First-principles data

[HSE06 ΔSCF on r2SCAN+rVV10 geometries] bare α-Al2O3(0001), surface Al atom (bonded to 3 O, and to C of the adsorbate; 0.6 Å above the adsorbate-free surface's top heavy atom) beside reacted GaEt3 (split into C4H10Ga (on Al and O) and C2H5 (on Al)), coverage 0.73 per nm² (remark: its lab check passed, but had no case like this; its calibration, in a metal, may not carry over; other products may be lower): Al 2p3/2 binding energy (referenced to the vacuum level of the adsorbate-free surface, calibrated to one measured line) = 77.56 eV